DFT results

When α-potassium tetrabromozincate is calculated with r2SCAN meta-GGA, the r²SCAN bandgap excluding SOC is 4.35 eV.
We ran r2SCAN meta-GGA on Nb2Rh2InBi (space group I-42d, No. 122) and found that its r²SCAN bandgap excluding SOC is 0.59 eV.
When KTlSr2Br6 (space group R3) is calculated with r2SCAN meta-GGA, the r²SCAN bandgap excluding SOC is 4.55 eV.
We ran r2SCAN meta-GGA on Ba3LaTa3O12 (space group R3m, No. 160) and found that its r²SCAN bandgap excluding SOC is 3.80 eV.